According to r2SCAN+rVV10, an unsupported (010) thin film of β-phase (C2/m) Ga2O3 with a thickness of 10 cation layers (hkl in the 12.2 × 3.0 × 5.8 Å cell setting, 2 H2O/69 Å² adsorbed on each face) (remark: not checked against measurements; sensitive to the arrangement of H) has a mean bond length in cation layer 7 (counted from the face with the higher vacuum level) of 1.931 Å, a mean bond length in cation layer 8 (counted from the face with the higher vacuum level) of 1.927 Å, a mean bond length in cation layer 9 (counted from the face with the higher vacuum level) of 1.942 Å and a mean bond length in cation layer 10 (counted from the face with the higher vacuum level) of 1.858 Å.